Computed values

Task: estimate the DFT-r2SCAN result for WMoN (Imma, orthorhombic).
Answer: DOS near E<sub>F</sub> (about ±0.2 eV) 0.487 states/eV per atom

Q: What does DFT-PBE give for zincblende scandium(III) nitride (remark: doubtful)?
A: The m<sub>e</sub>* is 0.84 m₀.

Task: estimate the DFT (LDA) result for Hf<sub>2</sub>Sn<sub>2</sub>S<sub>3</sub>Te<sub>3</sub>Se<sub>2</sub> (Pm, monoclinic).
Answer: DOS near E<sub>F</sub> (about ±0.4 eV) 0.249 states/eV per atom

Q: What does DFT (LDA) give for a Cd atom occupying a Ga lattice site (Cd<sub>Ga</sub>) (site 3 of 3) in Y<sub>2</sub>CoGa<sub>8</sub> (Cmmm, orthorhombic) (site fraction 1/24)?
A: The DOS near E<sub>F</sub> (about ±0.4 eV) is 0.314 states/eV per atom.

Q: What does SevenNet-0+D3(BJ) (machine-learned potential) give for MgCdGe<sub>2</sub>O<sub>6</sub> (R3, rhombohedral)?
A: The G<sub>Hill</sub> is 67.32 GPa, the Young's modulus (Voigt–Reuss–Hill average) is 177.4 GPa, the elastic stiffness constant C<sub>11</sub> is 310.2 GPa, the elastic stiffness constant C<sub>12</sub> is 140.9 GPa, the elastic stiffness constant C<sub>13</sub> is 89.44 GPa and the elastic stiffness constant C<sub>33</sub> is 230.3 GPa.

Task: estimate the DFT-r2SCAN result for PdAsSe(110) (P2<sub>1</sub>3, cubic) (8.6 Å thin film).
Answer: electron work function 5.18 eV

Task: estimate the DFT-r2SCAN result for a N atom occupying an O lattice site (N<sub>O</sub>) (site 2 of 2) in strontium titanium oxide (SrTiO<sub>3</sub>) (P4/mmm, tetragonal) (+1.5% (001) epitaxial strain, dopant fraction 1/18).
Answer: total spin moment m<sub>s</sub> of the cell 1 Bohr magnetons and largest local spin magnetic moment μ<sub>spin</sub> 0.574 Bohr magnetons

Q: What does SevenNet-l3i5 (machine-learned potential) give for Cd substituting for Cu in stannite Cu2MnSnS4 (I-42m) (1 in 8)?
A: The ΔE<sub>sub</sub> is -0.29 eV.

Q: What does PET-OMat-S (machine-learned potential) give for Al<sub>2</sub>Cu(001) (P2/m, monoclinic) (13.2 Å thin film)?
A: The specific surface energy is 0.92 J/m^2.

Task: estimate the DFT-PBE result for Hf<sub>3</sub>ZnN (Cmcm, orthorhombic).
Answer: DOS near E<sub>F</sub> (about ±0.4 eV) 0.595 states/eV per atom

Task: estimate the DFT-r2SCAN result for InAlAsBi (R3m).
Answer: unit-cell edge length a 4.414 Å and c lattice constant 21.52 Å

Task: estimate the DFT (LDA) result for SbI<sub>3</sub>Cl<sub>3</sub>F<sub>5</sub> (P1, triclinic) (remark: doubtful).
Answer: m<sub>e</sub>* 2.32 m₀